With r²SCAN+rVV10, we obtain for a single Pt atom adsorbed at a close-packed step of Rh(100) (remark: this method missed its lab check on barriers; the program warned about an electronic state; the slab's magnetism may be an artefact) a hopping barrier on the upper terrace of 1.046 eV, a hopping barrier along the step's foot of 0.675 eV, a barrier for descending the step by a hop, from its upper edge of 1.287 eV, a Ehrlich-Schwoebel barrier by a hop (descent saddle less terrace saddle) of 0.300 eV, a barrier for descending the step by exchange, from its upper edge of 1.150 eV and a Ehrlich-Schwoebel barrier by exchange (descent saddle less terrace saddle) of 0.163 eV.

With RPBE, we obtain for a single Mg adatom at an A step (with a square microfacet) of Ag(111) (remark: the same calculation in r2SCAN+rVV10 missed its lab check on barriers) a hopping barrier on the upper terrace of 0.035 eV, a hopping barrier along the step's foot of 0.225 eV, a barrier for descending the step by a hop, from its upper edge of 0.244 eV, a Ehrlich-Schwoebel barrier by a hop (descent saddle less terrace saddle) of 0.226 eV, a barrier for descending the step by exchange, from its upper edge of 0.148 eV and a Ehrlich-Schwoebel barrier by exchange (descent saddle less terrace saddle) of 0.130 eV.

With GGA-PBEsol, we obtain for Pd/Al(111) (single adatom, B step, triangular microfacet) (remark: the same calculation in r2SCAN+rVV10 missed its lab check on barriers; the adatom is metastable, as it's lower once it enters or rearranges the surface) a hopping barrier on the upper terrace of 0.078 eV, a hopping barrier along the step's foot of 0.595 eV, a barrier for descending the step by a hop, from its upper edge of 0.586 eV, a Ehrlich-Schwoebel barrier by a hop (descent saddle less terrace saddle) of 0.497 eV, a barrier for descending the step by exchange, from its upper edge of 0.030 eV and a Ehrlich-Schwoebel barrier by exchange (descent saddle less terrace saddle) of -0.058 eV.

With RPBE, we obtain for a single Fe atom adsorbed at a close-packed step of Cu(100) (remark: the same calculation in r2SCAN+rVV10 missed its lab check on barriers) a hopping barrier on the upper terrace of 0.522 eV, a hopping barrier along the step's foot of 0.302 eV, a barrier for descending the step by a hop, from its upper edge of 0.824 eV, a Ehrlich-Schwoebel barrier by a hop (descent saddle less terrace saddle) of 0.375 eV, a barrier for descending the step by exchange, from its upper edge of 0.400 eV and a Ehrlich-Schwoebel barrier by exchange (descent saddle less terrace saddle) of -0.048 eV.

With GGA-PBEsol, we obtain for a single Mo atom adsorbed at a close-packed step of Nb(110) (remark: the same calculation in r2SCAN+rVV10 missed its lab check on barriers; the adatom is metastable, as it's lower once it enters or rearranges the surface) a hopping barrier on the upper terrace of 0.367 eV, a hopping barrier along the step's foot of 0.396 eV, a barrier for descending the step by a hop, from its upper edge of 1.640 eV, a Ehrlich-Schwoebel barrier by a hop (descent saddle less terrace saddle) of 1.030 eV, a barrier for descending the step by exchange, from its upper edge of 0.176 eV and a Ehrlich-Schwoebel barrier by exchange (descent saddle less terrace saddle) of -0.434 eV.